Simulation summary

## Al₃CuRu₂ (Cmmm)
DFT-PBEsol results
remark: without LO-TO splitting
highest zone-center phonon: 391 cm⁻¹

## zinc thiogallate (P-42m)
DFT-HSE06 results
remark: without LO-TO splitting
highest zone-center phonon: 356 cm⁻¹